Calculations on CsMgAgS2 (Cmme) (ε_biax = -3% in the (010) plane) with PET-OMAD-S+D3(BJ) (machine-learned potential) yield a lowest zone-center optical phonon frequency (negative if imaginary) of 15.57 1/cm. With PBEsol, we obtain for HfZr2SiO8 (P-42m) a bulk elastic modulus of 241 GPa. With PBEsol, we obtain for K2LiSb (F-43m) (remark: doubtful: the cell is unstable against strain in DFT) a bulk elastic modulus of 20 GPa. Calculations on Sr2Ir2AlSi (P4mm) (ε_biax = -1.5% in the (001) plane) with HSE06 yield a lowest zone-center optical phonon frequency (negative if imaginary) of 101.8 1/cm. With r2SCAN, we obtain for LaYZnAl (Imm2) a lattice parameter a of 5.233 Å, a unit cell dimension b of 5.234 Å, a lattice parameter c of 7.400 Å, a mass per unit volume of 5.247 g/cc, an average distance from each atom to its closest neighbor of 3.204 Å and a mean nearest-neighbour (NN) distance of aluminum for a coordination number of 8 of 3.205 Å. With HSE06, we obtain for CuAlSeTe (Cc) an average volume per atom of 24.7 Å³/atom. With HSE06, we obtain for Bi2SO6 (C2/c) (remark: doubtful: it includes the strain energy of another functional's geometry) a ΔHf of -1.34 eV/atom. With rVV10, we obtain for Hf2ZrSSe5 (Cm) a ΔHf of -1.36 eV/atom. Calculations on WMoSn (I4/mmm) (+0.5% biaxial strain in the (001) plane) with revTPSS yield an electronic DOS in a window of about ±0.2 eV centered on the Fermi energy of 0.349 states/eV per atom. Calculations on ZrNi6Si4 (P-6m2) with PBEsol yield a bulk resistivity at room temperature of 43.4 μΩ·cm. Calculations on MgS (P4_2/mnm) with evGW0@r2SCAN yield a calculated minimum direct band gap of 5.467 eV. Calculations on KBaP (F-43m) with PBEsol yield an average volume per atom of 35.6 Å³/atom.